First-principles data

Calculations on a Vac_O^0 center in GeSi4O(AsO4)6 (No. 148) (O-rich) with DFT-r2SCAN yield a formation energy of 2.23 eV. Calculations on a Vac_O^0 center in BiMn2O6 (No. 162) (O-rich) with r2SCAN+U yield a formation energy of 1.62 eV. With r2SCAN+U, we obtain for a Vac_O^0 center in copper dichromate (CuCr2O7) (No. 63) (O-rich) a formation energy of 2.30 eV. Calculations on a neutral Si vacancy in Be2SiO4 (R-3) (Si-rich) with DFT-r2SCAN yield a formation energy of 14.35 eV. Calculations on a Vac_O^0 center in Y2TiSnO7 (No. 74) (O-rich) with DFT-r2SCAN yield a formation energy of 4.23 eV. Calculations on a Vac_O^0 center in GdCuO2 (No. 166) (O-rich) with DFT-r2SCAN yield a formation energy of 5.44 eV. With r2SCAN+U, we obtain for a Vac_O^0 center in Ba2CuMoO6 (No. 139) (O-rich) a formation energy of 2.96 eV. With DFT-r2SCAN, we obtain for a Vac_O^0 center in AcGaO3 (No. 167) (O-rich) a formation energy of 5.67 eV. Calculations on a neutral Se vacancy in La3SbSe3 (Cc) (Se-rich) with r2SCAN+rVV10 yield a formation energy of 4.26 eV. With DFT-r2SCAN, we obtain for a Va_O^0 center in CrVO5 (No. 8) (O-rich) a formation energy of 1.73 eV. With DFT-r2SCAN, we obtain for a Vac_O^0 center in zircon (ZrSiO4) (O-rich) a formation energy of 6.08 eV. Calculations on a Vac_O^0 center in Sr2MnFeO6 (No. 160) (O-rich) with r2SCAN+U yield a formation energy of 1.11 eV. Calculations on a Vac_O^0 center in NaMn2O4 (No. 10) (O-rich) with r2SCAN+U yield a formation energy of 2.94 eV. With r2SCAN+U, we obtain for a neutral O vacancy in PbVO3 (P4mm) (O-rich) a formation energy of 4.47 eV. With DFT-r2SCAN, we obtain for a Vac_O^0 center in cubic perovskite barium stannate (O-rich) a formation energy of 4.41 eV. With r2SCAN+rVV10, we obtain for a Vac_N^0 center in Ca2HgN2 (No. 139) (N-rich) a formation energy of 0.32 eV.